Simulation summary

| Crystal | Space group | Case | Theory | Remark | Surface energy [J/m2] |
|---|---|---|---|---|---|
| Cs4RbCuSb2 | R-3m | (11-20) surface, 12.7 Å film | r2SCAN | - | 0.21 |
| GaNiF6 (10-10) | R-3 | 7.1 Å slab | PBEsol | - | 0.56 |
| CaBi | P4/mmm | (110) surface, 13.1 Å film | BEEF-vdW | - | 0.46 |
| Zn5Pd (010) | Cmmm | 5.8 Å slab | r²SCAN+SOC | doubtful: it includes the strain energy of another functional's geometry | 1.24 |
| Ti5Mg (11-20) | P-6m2 | 8.8 Å slab | LDA | doubtful: it includes the strain energy of another functional's geometry | 1.85 |
| SnRh2Ba (10-10) | P63/mmc | 11.8 Å slab | r²SCAN+SOC | doubtful: it includes the strain energy of another functional's geometry | 1.29 |
| TaPd3 | Pmmn | (100) surface, 4.5 Å film | r2SCAN | - | 1.88 |
| Co3Mo2Si4 (010) | Imm2 | 17.3 Å slab | r2SCAN | - | 2.36 |
| CdPb2SeTe2 (010) | Imm2 | 12.4 Å slab | MS-PBEl | doubtful: it includes the strain energy of another functional's geometry | 0.08 |
| B19 IrW (110) | - | 3.5 Å slab | PBEsol | - | 3.54 |
| Heusler AlAu2Sc (110) | - | 9.2 Å slab | PBEsol | - | 1.28 |
| Y3Ge2 (101) | P4/mbm | 3.7 Å slab | r²SCAN+SOC | doubtful: it includes the strain energy of another functional's geometry | 1.44 |